Computed values

A neutral B atom on Si's site in H-covered 3C-SiC(001) 2×1 surface (surface cell area 1.52 nm²) was studied in HSE06-D3(BJ)//r2SCAN+rVV10 (remark: r2SCAN+rVV10 missed its lab check; a carrier lies partly on the slab's underside; includes a rearrangement of the surface; its electronic state is in doubt; may include the trapping of the dopant's carrier), where its segregation energy from the ninth to the third atomic layer (under a dimer row), negative if favourable equals -0.32 eV.